Pd₂₀Hg₃P₆ [Fm3̄m] by DFT (r2SCAN) -> mass per unit volume 10.94 g/cm³, energy relative to competing phases 3 meV/atom, cohesive energy Ec 4.03 eV per atom, Fermi-level density of states 0.30 per eV per atom
LaS₃ [Cmcm] by r2SCAN+D4 -> mass per unit volume 4.41 g/cm³, energy relative to competing phases 312 meV/atom, Fermi-level density of states 0.18 per eV per atom
Ba5Ga4Se10 [Fmm2] by r2SCAN+rVV10 -> mass per unit volume 5.42 g/cm³, energy relative to competing phases 2 meV/atom, cohesive energy Ec 4.28 eV per atom
Zr₅C₃As₂ [R3̄m] by DFT (r2SCAN) -> mass per unit volume 6.76 g/cm³, energy relative to competing phases 16 meV/atom, cohesive energy Ec 6.82 eV per atom, Fermi-level density of states 0.39 per eV per atom
Tl₄OTe [P2₁/m] by r2SCAN+rVV10 -> mass per unit volume 8.81 g/cm³, energy relative to competing phases 69 meV/atom, cohesive energy Ec 2.92 eV per atom
rubidium arsenide [P6₃/mmc] by DFT (r2SCAN) -> mass per unit volume 3.20 g/cm³, energy relative to competing phases -74 meV/atom, cohesive energy Ec 1.68 eV per atom
magnesium thioaluminate [P3̄m1] by r2SCAN+rVV10 -> mass per unit volume 2.39 g/cm³, energy relative to competing phases 36 meV/atom, cohesive energy Ec 4.46 eV per atom
CaNi [R3̄m] by r2SCAN+rVV10 -> mass per unit volume 3.37 g/cm³, energy relative to competing phases 7 meV/atom, cohesive energy Ec 3.65 eV per atom, Fermi-level density of states 0.67 per eV per atom
Sr₂Mg(BO₃)₂ [C2/m] by DFT (r2SCAN) -> mass per unit volume 4.23 g/cm³, energy relative to competing phases -27 meV/atom, cohesive energy Ec 6.21 eV per atom
Sc4O5 [I4/m] by r2SCAN+rVV10 -> mass per unit volume 4.16 g/cm³, energy relative to competing phases 81 meV/atom, cohesive energy Ec 7.00 eV per atom, Fermi-level density of states 0.32 per eV per atom
CuGa7Al8Sb16 [P1] by HSEsol -> mass per unit volume 5.01 g/cm³, energy relative to competing phases 49 meV/atom
BaSr₂O₃ [P3̄m1] by DFT (r2SCAN) -> mass per unit volume 5.40 g/cm³, energy relative to competing phases 20 meV/atom, cohesive energy Ec 5.23 eV per atom
MnPd₃ [P4/mmm] by DFT (r2SCAN) -> mass per unit volume 10.51 g/cm³, energy relative to competing phases 33 meV/atom, cohesive energy Ec 4.21 eV per atom, Fermi-level density of states 0.54 per eV per atom
HfCd₇Sn₈Sb₈As₈ [P1] by r2SCAN+rVV10 -> mass per unit volume 5.80 g/cm³, energy relative to competing phases 100 meV/atom, cohesive energy Ec 2.91 eV per atom, Fermi-level density of states 0.17 per eV per atom
ZnH₆C₅O₄ [P2/c] by r2SCAN+rVV10 -> mass per unit volume 2.22 g/cm³, energy relative to competing phases 105 meV/atom, cohesive energy Ec 4.81 eV per atom
Sr₂Au₃Ge₅ [Ibam] by DFT (r2SCAN) -> mass per unit volume 8.67 g/cm³, energy relative to competing phases 29 meV/atom, cohesive energy Ec 3.78 eV per atom, Fermi-level density of states 0.30 per eV per atom